Computed values

r2SCAN meta-GGA gives a neutral Bi vacancy defect in Ti6Bi2As (space group No. 157) (27-atom cell, from the pure elements) a formation energy of 3.01 eV.
r²SCAN+SOC gives a neutral Ta vacancy defect in TaCuGe (space group No. 62) (24-atom cell, from the pure elements) (remark: doubtful: it includes the strain energy of another functional's geometry) a formation energy of 1.62 eV.
BEEF-vdW predicts that a neutral Ga vacancy (next to 1 Ga and 2 Si) in Ba3Ga4Si2 (space group C2/m) (27-atom cell, from the pure elements) (remark: doubtful: it includes the strain energy of another functional's geometry) has a formation energy of 1.57 eV.
r2SCAN meta-GGA predicts that the neutral O interstitial in tantalum diarsenide (space group No. 12) (36-atom cell, As-rich) has a formation energy of -0.90 eV.
optPBE-vdW gives a neutral Sc-on-Ga antisite (10-fold site) in ScPt2Ga7 (space group No. 139) (30-atom cell, from the pure elements) (remark: doubtful: it includes the strain energy of another functional's geometry) a formation energy of -1.10 eV.
PET-OMAD-S (machine-learned potential) predicts that a neutral Rh vacancy defect in Sc3Rh2Ag (space group No. 123) (24-atom cell, from the pure elements) has a formation energy of 2.45 eV.
optB88-vdW gives a neutral Nb vacancy defect (next to 6 Se) in NbWS2Se2 (space group No. 156) (48-atom cell, from the pure elements) a formation energy of 3.61 eV.
MACE-MPA-0 (machine-learned potential) gives a neutral Y vacancy (14-fold site) in Y5Ni2Sn (space group Fmmm) (32-atom cell, from the pure elements) a formation energy of 1.08 eV.
MACE-MPA-0 (machine-learned potential) predicts that a neutral Mg interstitial in BaMgAu (space group No. 157) (27-atom cell, from the pure elements) has a formation energy of 1.54 eV.
r2SCAN meta-GGA predicts that a neutral Pt vacancy (site 1 of 4) in WPt9Cu2 (space group P4/mmm) (48-atom cell, from the pure elements) has a formation energy of 1.16 eV.
vdW-DF-C09 predicts that a neutral Ti-on-Rh antisite in BaTiRhP2 (space group No. 119) (25-atom cell, from the pure elements) (remark: doubtful: it includes the strain energy of another functional's geometry) has a formation energy of -0.02 eV.
r²SCAN+rVV10 predicts that a neutral Se vacancy in CuHg2GaSe4 (space group I-42m) (32-atom cell, from the pure elements) has a formation energy of 2.04 eV.
MACE-MPA-0 (machine-learned potential) predicts that a neutral B interstitial in NiGeP3 (space group Cc) (30-atom cell, from the pure elements) has a formation energy of 1.19 eV.
HSE06 hybrid DFT predicts that the neutral O interstitial in Mo2Rh5Co (space group No. 38) (32-atom cell, from the pure elements) (remark: doubtful: it includes the strain energy of another functional's geometry) has a formation energy of 0.66 eV.
DFT-LDA gives a neutral Ni vacancy defect in Ni2VPO7 (space group No. 8) (33-atom cell, from the pure elements) (remark: doubtful: it includes the strain energy of another functional's geometry) a formation energy of 1.38 eV.
SevenNet-l3i5 (machine-learned potential) gives a neutral O vacancy defect (site 4 of 4) in barium indate (space group No. 25) (36-atom cell, from the pure elements) a formation energy of 2.56 eV.